First-principles data

formula	space group	case	method	remark	result	experiment
NbSSe3W	P3m1	under biaxial strain of -1.6% in the (0001) plane	GFN1-xTB (tight binding)	doubtful: it relaxed to a cell whose proportions differ from the given one's by over 8%	atomic volume 17.4 Å³/atom	-
ordered In0.5Ga0.5S	P3m1	-	HSE06+D3(BJ)	-	calculated lowest direct bandgap 1.937 eV; harmonic mean of the directional hole effective masses 0.376 m_0	-
Hf2Si	I4/mcm	(001) plane strained biaxially by +2.4%, remaining dimensions unchanged	r²SCAN	-	density of states N(E) averaged over approximately EF ± 0.2 eV 0.315 states/eV per atom; energy difference ΔE with respect to the unstrained lattice 22.93 meV per atom; average in-plane normal stress (+ tensile, − compressive) 7.879 GPa	-
Br2PSbSr4	I-4m2	-	HSE	-	Γ-point frequency of the computational cell's topmost phonon branch 254.3 cm⁻¹; formation energy referenced to the I41/amd phases of Sr2SbBr and Sr2PBr 12.08 meV per atom	-
ordered Na0.5Li0.5Cl0.75Br0.25	P4/mmm	-	BEEF-vdW	-	calculated electronic band gap 5.32 eV	-
AlBa2O5Y	Imma	-	GGA-PBEsol	-	softest optical mode frequency at q = 0 (negative if unstable) -75.15 cm⁻¹; average ε∞ 3.961; polarization-averaged long-wavelength refractive index 1.990	-
NbCd3	Pm-3m	-	r²SCAN	-	crystal density 9.163 g/cm^3; mean NN distance 3.021 angstrom; length of lattice vector a 4.272 angstrom; mean distance d_avg of the 12 nearest atoms from the Cd site 3.021 angstrom	a = 4.215 Å (ordered Cu3Au type)
Ca3Zn2Ga	P4/mmm	-	HISS	-	density of states N(E) averaged over approximately EF ± 0.2 eV 0.473 states/eV per atom	-
Ti3MoSi2	Fmm2	-	r²SCAN	-	density of states N(E) averaged over approximately EF ± 0.4 eV 0.694 states/eV per atom; Γ-point frequency of the computational cell's topmost phonon branch 460.0 cm⁻¹; formation energy referenced to the I4/mcm phases of Ti2Si and Mo2Si -49.73 meV per atom	-
ordered Ga0.2In0.8As	Imm2	-	HSE	-	harmonic mean of the directional hole effective masses 0.070 m_0	-
Au3Ni	I4/mmm	-	r²SCAN	-	calculated electronic band gap 0.00 eV	-
delafossite AgGaO2	R-3m	-	MACE-MPA-0 (machine-learned potential)	-	Γ-point frequency of the computational cell's topmost phonon branch 603.0 cm⁻¹	-
AgBC4N4	P-43m	-2% uniaxial strain along [001]	HISS	-	calculated electronic band gap 6.66 eV	-
Mg2Cd2HgSeTe4	Cm	-3% biaxial strain in the (010) plane	GGA-PBEsol	-	atomic volume 31.6 Å³/atom	-
GaInMnTe4	I-4	-	r²SCAN	not the ground state	bulk modulus B 29 GPa	-
AgKTe	P63/mmc	-	GGA-PBEsol	-	harmonic mean of the directional hole effective masses 0.113 m_0; polycrystalline shear modulus in the Voigt-Reuss-Hill approximation 15.85 GPa; modulus of elasticity (Hill average) 39.85 GPa; elastic stiffness c11 81.40 GPa; elastic stiffness c12 37.94 GPa	-
CdHgO4V	Cm	-	HSE	-	atomic volume 13.7 Å³/atom	-
ordered Rb0.5K0.5F	Fm-3m	-	GGA-PBEsol	without LO-TO splitting	top zone-centre optical mode 193 cm⁻¹	-
Mo5NbPt2	P-4m2	-	optB88-vdW	-	density of states N(E) averaged over approximately EF ± 0.2 eV 1.133 states/eV per atom	-
AgMgPt6	Fm-3m	-	HSE	-	atomic volume 15.4 Å³/atom	-
AsGa	-	uniaxial [001] strain of +4.5%, laterally clamped	WC	-	energy difference ΔE with respect to the unstrained lattice 15.16 meV per atom; uniaxial normal stress (compression negative) 4.564 GPa	-
Co4N	Pm-3m	-2% uniaxial strain along [111]	PET-OMat-S (machine-learned potential)	without LO-TO splitting	top zone-centre optical mode 634 cm⁻¹	-
VW3	P4/mmm	-	BLYP	-	density of states N(E) averaged over approximately EF ± 0.2 eV 0.430 states/eV per atom; Fermi velocity averaged over the Fermi surface 6.856 10⁵ m/s	-
Al4InN2P3	R3m	-	r²SCAN	-	length of lattice vector a 3.650 angstrom; cell length c 44.86 angstrom; crystal density 3.308 g/cm^3; mean NN distance 2.110 angstrom; shortest N–neighbor distance in the first coordination shell 1.872 angstrom; first-shell N bond distance (max.) 1.885 angstrom	-
Ag3Fe3O4	R-3m	-	GGA-PBEsol	not the ground state	E_form -0.14 eV per atom	-
Li2Tl2STe3	C2	+1% biaxial strain in the (001) plane, other dimensions held	DD-r²SCANH+SOC	-	calculated electronic band gap 1.36 eV	-
NbW2TiC4	Cmm2	-	GGA-PBEsol	-	softest optical mode frequency at q = 0 (negative if unstable) 153.9 cm⁻¹; λe-ph 0.966; mean free path le of conduction electrons at room temperature 2.026 nm	-
ordered Cd0.75Zn0.25Se	Amm2	-	GGA-PBEsol	-	atomic volume 26.6 Å³/atom	-
MgNi2ScY	I-4m2	constrained to the MgYScPt2 lattice	GGA-PBEsol	without LO-TO splitting	top zone-centre optical mode 320 cm⁻¹	-
ordered In0.25Ga0.75As	Pmm2	-	LDA	doubtful: it includes the strain energy of another functional's geometry	E_form -0.29 eV per atom	-
AlAsSeZn	R3m	-	r²SCAN-L	-	atomic volume 22.8 Å³/atom	-
CuTi3	Pm-3n	constrained to the Ti3Pd lattice	vdW-DF-cx	doubtful: the average over energy may be far from the value at the Fermi level itself, and can even change the other way	density of states N(E) averaged over approximately EF ± 0.2 eV 1.300 states/eV per atom	-